## orthorhombic TlSeCN (#57)
HSE06 results
calculated minimum direct band gap: 2.70 eV

## Zn4Ge3Mo3O16 (Pmc21)
r2SCAN results
volume per atom: 10.7 Å³ per atom

## NaCdIn2 (R-3m)
r2SCAN+rVV10 results
calculated E_gap: 0.00 eV

## hexagonal K2Lu3O(PO4)3 (#176)
r2SCAN results
net spin moment: 0.00 Bohr magnetons per atom

## hexagonal SnNbS2 (#194)
r2SCAN results
theoretical density: 5.43 g/cm^3
density of states at the Fermi level: 0.29 per eV per atom
experimental value: density 5.51 g/cm³ (X-ray density, X-ray powder diffraction)

## SrPd2As2 (I4/mmm)
PBEsol results
Allen–Dynes logarithmic average frequency: 7.7 meV
London penetration depth λ_L in the clean limit: 52 nm
intrinsic coherence length ξ_0: 346 nm
relative width of the superconducting gap distribution on the Fermi surface: 76 %
λ_ep⟨(ħω)²⟩: 91 meV²

## cubic K2Na(BF4)3 (#198)
r2SCAN+rVV10 results
volume per atom: 15.3 Å³ per atom

## hexagonal Ba2NiIrI (#187)
PBEsol results
resistivity ρ at 300 K: 101.8 uOhm cm

## rhombohedral RbSiF5 (#155)
r2SCAN results
E_f: -3.41 eV per atom

## orthorhombic CaNb2O4 (#57), temperature: 300
Boltzmann equation in r2SCAN results
BTE-calculated mean phonon thermal conductivity κ_ph at room temperature using the r²SCAN functional: 16.16 W m-1 K-1
lattice thermal conductivity along the least conductive direction at room temperature (r2SCAN): 4.63 W m-1 K-1
lattice thermal conductivity anisotropy κ_max/κ_min at room temperature (r2SCAN): 4.8
mean fractional phonon linewidth ⟨Γ/ω⟩ at room temperature from r²SCAN: 0.6 %
fraction of the phonon thermal conductivity carried by interband tunneling at room temperature (r2SCAN BTE): 2 %

## hexagonal TcIr3 (#194)
PBEsol results
resistivity ρ at 300 K: 11.5 uOhm cm

## cubic YBiXe2F6 (#225)
r2SCAN results
electronic dielectric constant: 2.94
lowest optical phonon frequency ω_opt(Γ): 48 cm-1
maximum zone-center phonon frequency with LO-TO splitting: 471 cm-1